First-principles data

Q: What does RPBE//r²SCAN+rVV10 give for the reaction O-Y(C5H5)2* + H2O → O-Y(C5H5)(OH)* + CpH (co-reactant's ligand exchange; following O-H* + YCp3 → O-Y(C5H5)2* + CpH; the grafted Y is bonded to one O and one OH of the surface) on hydroxylated bixbyite Y₂O₃(111), OH_br density = 3.1 nm⁻² (br = bridging) (1.94 nm² supercell) (remark: r2SCAN+rVV10 missed its lab check on barriers; the barrier may be largely the molecule's release from another site)?
A: The forward reaction barrier from the adsorbed state is 0.87 eV, the ETS − E(separated reactants) is 0.33 eV, the Ea,rev (from adsorbed products) is 0.48 eV and the overall kinetic barrier for reaction and desorption (largest cumulative climb between any state and a later one) is 0.87 eV.

Task: estimate the r2SCAN meta-GGA result for cobalt replacing tin (CoSn) in cassiterite (tin dioxide) (ground-state configuration in each charge state) (remark: not checked against measurements).
Answer: defect relaxation volume for q = 0 -10.3 Å3

Task: estimate the r²SCAN+rVV10 result for the Co_4 cluster on the clean wurtzite ZnO(101̄0) surface (energetically preferred flat adsorption geometry) (remark: the flat form isn't level).
Answer: minimum Co–Co distance within the cluster 2.23 Å, minimum distance to surface O atoms 1.90 Å, net Bader charge of the cluster 1.06 e, ms of the cluster (Hirshfeld, net) 9.4 μ_B and adhesion energy from a single-point free-cluster reference at the supported geometry (positive if bound) 6.36 eV

Task: estimate the r2SCAN meta-GGA result for wurtzite ZnO containing 25 at.% cadmium relative to total cations (Zn₃₆Cd₁₂O₄₈ SQS (one configuration), (0001) film strained biaxially by 0%, homogeneous +P to -P or reverse switching through the layered hexagonal structure) (remark: not checked against measurements).
Answer: barrier height for polarization switching 226.7 meV per formula unit, ΔE(reversed − initial), same dopant site occupancy 0.8 meV per formula unit and ½ΔP on switching, c-axis component 78.6 μC/cm2

Task: estimate the one-shot HSE06 on r²SCAN+rVV10 orbitals and geometries result for a freestanding (1̄11)-oriented monoclinic HfO₂ (P21/c) thin film with a thickness of 5 cation layers (O → 2 F substitution, 4 per 44 Å² on each side) (remark: not checked against measurements).
Answer: shift in bulk-based ionization potential from the bare-slab value (averaged over both surfaces) 2.39 eV

Q: What does DD-r²SCAN give for an oxygen-site vacancy paired with scandium replacing hafnium (VO–ScHf) in ordered Hf₀.₅Zr₀.₅O₂ (No. 7) (at an O site coordinated by 2 Hf and 1 Zr (mean distance 2.11 Å), magnetic moment 1 μB in charge state 0 and 0 μB in charge state -1, metastable configuration in charge state -1)?
A: The (-/0) level relative to the valence band maximum is 4.90 eV and the (-/0) level's depth below the conduction band minimum is 1.43 eV.

Task: estimate the r2SCAN meta-GGA result for TiN (Fm-3m) (in shear on (111) along [11-2], other stresses relaxed) (remark: past the first instability in r2SCAN).
Answer: stored elastic energy under 17.5% shear deformation 186.9 meV/atom, stored elastic energy under 21% shear deformation 260.8 meV/atom, stored elastic energy under 24.5% shear deformation 342.1 meV/atom, stored elastic energy under 28% shear deformation 428.3 meV/atom, stored elastic energy under 31.5% shear deformation 518.5 meV/atom and stored elastic energy under 35% shear deformation 612.0 meV/atom

Q: What does transition-state theory on rev-vdW-DF2//r²SCAN+rVV10 give for the reaction SiH4(g) → SiH3* + H* (dissociative adsorption) at the two atoms of one dimer (bare Ge and bare Ge) on clean Si(001) (2×1) with two atomic layers of Ge on top (2.36 nm² supercell) (remark: r2SCAN+rVV10 missed its lab check on barriers)?
A: The log10(k/s⁻¹) from the adsorbed state at 400 °C is 5.9 and the log10(k/s⁻¹) from the adsorbed state at 600 °C is 7.3.

Q: What does r²SCAN on r²SCAN+rVV10 geometries give for a Cl atom (bonded to Ga, and to Ni of the surface) of intact adsorbed GaCl3 on bare NiSi(010), in the setting Pnma, whose b is the shortest axis (coverage 0.89 per nm²) (remark: the thin slab distorts; the surface is metastable, as it has a lower form; partly dissociated, with a bond stretched by over 18%; at best metastable, as a reacted form is lower)?
A: The ground-state Bader charge of Cl is -0.57 e, the Cl Bader charge (core-hole state, incl. hole charge) is -0.01 e and the adsorbate Bader electron gain in the core-hole state (overstates charge transfer) is 0.60.

Task: estimate the HSE06 hybrid DFT result for Hg on Mg's site in MgO (Fm-3m) (charge +2, spin 1, about Oh symmetry, nucleus: O with 5 Mg at 2.13 to 2.16 Å and 1 Hg at 2.15 Å, 2.15 Å from the atom with the most spin, mean of 6 alike).
Answer: principal component of A(¹⁷O) with the smallest absolute value 2.36 MHz, intermediate-magnitude principal value of the ¹⁷O hyperfine tensor 2.36 MHz, largest-magnitude principal value of the ¹⁷O hyperfine tensor -60.8 MHz and core correction A1c to the ¹⁷O Fermi-contact hyperfine coupling 17.6 MHz

Task: estimate the transition-state theory on r²SCAN+rVV10 result for the etch step (*Si)3SiH + NF2(g) → (*Si)3Si• + NHF2(g) (NF2• taking H) on Si(111):H (1 H per top Si) (cell area 1.15 nm²) (remark: this method missed its lab check on barriers; semilocal DFT tends to lower or remove radicals' barriers).
Answer: log10 reaction rate (s⁻¹ per free site, from gas, 1 Torr, 25 °C) -2.7, log10 reaction rate (s⁻¹ per free site, from gas, 1 Torr, 250 °C) -0.4, log10 reaction rate (s⁻¹ per free site, from gas, 1 Torr, 600 °C) 1.0 and log10(k/s⁻¹) for barrier crossing from the adsorbed state at 25 °C 5.9

Q: What does HSE06 hybrid DFT give for zinc replacing lanthanum (ZnLa) in hexagonal lanthanum oxide (charge -2, spin 1/2, about Cs symmetry, nucleus: La with 7 O at 2.38 to 2.74 Å, 5.51 Å from the atom with the most spin, mean of 2 alike) (remark: this charge is never the stable one; the isotropic part lacks core polarization)?
A: The ¹³⁹La Fermi contact hyperfine coupling is 24.4 MHz and the b(¹³⁹La) (A∥ = a_iso + 2b) is 1.11 MHz.